Computed values

* diamond cubic Si (Fd-3m), Bi on Si's site next to a vacancy of Si, in the lowest form on its migration path: DFT-r2SCAN (remark: this method missed its lab check) relaxation volume (charge -1, Fermi level at the valence band top) -1.1 Å³, relaxation volume (charge -1, Fermi level at the conduction band bottom) 1.7 Å³
* Al<sub>5</sub>Mo intermetallic (R-3c, no. 167), off-center Cl on the Mo site: DFT-r2SCAN relaxation volume (192-site supercell) 16.5 Å³, distance from the defect atom to the nearest Al atom 2.30 Å, displacement of the Cl defect atom from the center of its site 1.00 Å